Ba2Zn4AlGaIn2 (No. 38) by PET-MAD-S 1.6 (machine-learned potential) → VRH shear modulus G 14.88 GPa, Hill-averaged Young's modulus 40.17 GPa, isotropic Poisson ratio (VRH) 0.350, isotropic aggregate V<sub>P</sub> 3.276 km/s, transverse wave speed c<sub>T</sub> in a polycrystalline solid 1.573 km/s, Debye characteristic temperature from elastic data 183.0 K
Zr<sub>2</sub>GeSiO<sub>8</sub> (I-4, no. 82) by r²SCAN → V/N 10.2 A^3/atom
Pb3O4 (Pbam) by LDA → softest optical mode frequency at q = 0 (negative if unstable) 33.72 cm-1
BaAuGa<sub>3</sub> (I4mm, no. 107) by PET-OMat-S (machine-learned potential) → C44 30.43 GPa, isotropic Poisson ratio (VRH) 0.282, isotropic aggregate V<sub>P</sub> 3.314 km/s, transverse wave speed c<sub>T</sub> in a polycrystalline solid 1.827 km/s, Debye characteristic temperature from elastic data 211.5 K
ZrNbSn (I4/mmm, no. 139) by r2SCAN+D3(BJ)-ATM → computed bandgap energy 0.00 eV
Mg<sub>4</sub>IrRhGe<sub>2</sub> (P-6m2, no. 187) by MACE-MPA-0 (machine-learned potential) → B<sub>0</sub> 95 GPa
CuBiOTe (P4/nmm, no. 129), +1.5% uniaxial strain along [100] by HSE06 → V/N 19.6 A^3/atom
Cd<sub>6</sub>Te<sub>5</sub>Se (Cm, no. 8), +2.25% biaxial strain in the (010) plane, other dimensions held by HSE06 → computed minimum direct band gap 1.166 eV, E(ε) − E(0) 9.572 meV atom⁻¹, average of the two in-plane principal stresses (tension taken as positive) 1.901 GPa
NbNi4Al5 (P4/mmm) by LDA → computed bandgap energy 0.00 eV
CaLaPd (I4mm) by r²SCAN → density ρ 5.297 g/cc, average nearest-neighbor distance 3.082 Å, a 3.645 Å, unit cell dimension c 13.47 Å, average distance from the Pd site to its 8 nearest neighbors 3.099 Å
CoNi<sub>7</sub> (Cmmm, no. 65) by r2SCAN+rVV10 (remark: doubtful: the run may have ended in a false, metastable or unconverged electronic or spin state) → magnetic moment per atom 0.62 μ_B/atom
Ca<sub>3</sub>BeN<sub>2</sub>O (P4/mmm, no. 123) by HSE06 (remark: without LO-TO splitting) → highest phonon wavenumber at q = 0 (without LO–TO splitting) 1262 cm-1
Sr<sub>3</sub>Lu<sub>2</sub>O<sub>5</sub>Te (P4/mmm, no. 123), on the lattice of Sr3Sc2O5Te by r²SCAN → onset energy of strong light absorption (abs. coeff. 10/μm) 4.069 eV, optical reflectance for 589 nm light 15.00 %, index of refraction n for 589 nm light 2.264, optical extinction coefficient at a wavelength of 589 nm 0.000, index of refraction n for 193 nm light 2.179, optical extinction coefficient at a wavelength of 193 nm 1.421
Mg<sub>2</sub>Hg<sub>2</sub>SSe<sub>3</sub> (P3m1, no. 156) by HSE06 → softest optical mode frequency at q = 0 (negative if unstable) 23.06 cm-1
Hf<sub>2</sub>VPt (P4/mmm, no. 123) by r²SCAN → V/N 17.7 A^3/atom
1T-HfS2 (P-3m1) by r2SCAN+rVV10 → V/N 22.3 A^3/atom
SrCaAuSb (F-43m) by PBEsol → C44 19.51 GPa, isotropic Poisson ratio (VRH) 0.276, isotropic aggregate V<sub>P</sub> 3.419 km/s, transverse wave speed c<sub>T</sub> in a polycrystalline solid 1.903 km/s, Debye characteristic temperature from elastic data 209.6 K
Cr3Si (Pm-3n), -2% biaxial strain in the (111) plane by PBEsol (remark: without LO-TO splitting) → highest phonon wavenumber at q = 0 (without LO–TO splitting) 450 cm-1
BiSb3S4Te2 (Cm), +2% uniaxial strain along [010], other dimensions held by rVV10 (remark: without LO-TO splitting) → highest phonon wavenumber at q = 0 (without LO–TO splitting) 234 cm-1
TiRuAl2 (F-43m) by HSE06 → computed bandgap energy 0.90 eV
ZnCrP<sub>2</sub>O<sub>7</sub> (P1, no. 1) by r²SCAN (remark: without LO-TO splitting) → highest phonon wavenumber at q = 0 (without LO–TO splitting) 1137 cm-1
GaAlB<sub>2</sub>As<sub>4</sub> (Cm, no. 8) by PET-MAD-S 1.6 (machine-learned potential) → softest optical mode frequency at q = 0 (negative if unstable) 86.03 cm-1
Zn<sub>4</sub>InGaO<sub>7</sub> (P6<sub>3</sub>/mmc, no. 194), +2.4% biaxial strain in the (0001) plane, other dimensions held by r²SCAN → softest optical mode frequency at q = 0 (negative if unstable) 27.19 cm-1, average high-frequency dielectric constant 4.262, orientationally averaged refractive index in the long-wavelength limit 2.064
VMo<sub>3</sub> (Immm, no. 71) by HSE06 → heat of formation -0.12 eV/atom
Pb<sub>3</sub>Hg<sub>2</sub>Se<sub>2</sub>Te<sub>3</sub> (R3m, no. 160) by PET-OMAD-S (machine-learned potential) → V/N 28.8 A^3/atom
Ti<sub>4</sub>Rh (R-3m, no. 166) by PBEsol → C33 271.9 GPa, C44 70.98 GPa, orientationally averaged unscreened plasma frequency 3.378 eV, bare in-plane plasma frequency ω<sub>p</sub>,ab 3.502 eV, bulk resistivity × MFP, directional mean 11.62 10⁻¹⁶ Ω m², (ρλ)_ab 10.52 10⁻¹⁶ Ω m²
Ti (P6/mmm) by r²SCAN (remark: doubtful: the average over energy may be far from the value at the Fermi level itself, and can even change the other way) → density of states within about 0.2 eV of the Fermi energy 0.839 states/eV per atom
ordered Zn<sub>0.5</sub>Hg<sub>0.5</sub>S (P3m1, no. 156) by PBEsol+U+D4 (remark: doubtful: the gap is so narrow that the bands may be inverted) → average electron effective mass 0.06 mₑ
BaSrZnMoO6 (F-43m) by PET-MAD-S 1.6 (machine-learned potential) → V/N 12.9 A^3/atom
Ag<sub>3</sub>NbS<sub>2</sub>TeSe (Cm, no. 8), -2% biaxial strain in the (001) plane by r²SCAN → softest optical mode frequency at q = 0 (negative if unstable) 37.34 cm-1, average high-frequency dielectric constant 5.631, orientationally averaged refractive index in the long-wavelength limit 2.373
Na<sub>2</sub>Ag<sub>3</sub>Br<sub>5</sub> (C2/m, no. 12) by HSE12s → computed bandgap energy 3.05 eV
3R-NbS2 (R3m) by HSE06+D3(BJ) → softest optical mode frequency at q = 0 (negative if unstable) 237.6 cm-1